DFT results

hybrid DFT (HSE06) predicts that lanthanum scandium arsenide (LaScAs) (#129) (at the lattice parameters of SrScAs) has an average DOS within approximately ±0.2 eV of the Fermi level of 1.064 states/eV per atom.
OFR2 predicts that lanthanum copper germanide (La<sub>2</sub>Cu<sub>3</sub>Ge) (#25) has a ΔH<sub>f</sub> of -0.42 eV per atom.
DFT (PBEsol) predicts that YSi<sub>2</sub>NbO<sub>8</sub> (#82) has a ΔH<sub>f</sub> of -2.94 eV per atom.
DFT-LDA predicts that NiAgIn (Imma) (remark: doubtful: it includes the strain energy of another functional's geometry) has a ΔH<sub>f</sub> of 0.12 eV per atom.
DFT (r2SCAN) predicts that Mg2Sn2SSe3 (Pmm2) has a volume of 23.7 Å3/atom.
DFT (PBEsol) gives Li<sub>2</sub>TlPBr<sub>6</sub> (#148) a lowest zone-center optical phonon frequency (negative if imaginary) of 33.30 1/cm, a mean high-frequency relative permittivity of 4.880 and a mean long-wavelength refractive index of 2.209.
DFT (r2SCAN) gives ordered YIn<sub>1.5</sub>Ga<sub>1.5</sub>N<sub>4</sub> (#156) a hole effective mass m<sub>h</sub>* harmonically averaged over directions of 0.468 m_0.
DFT (r2SCAN) gives lithium beryllium zinc antimonide (Li<sub>2</sub>BeZnSb<sub>2</sub>) (#115) (remark: doubtful) an electron effective mass m* of 0.30 m_0.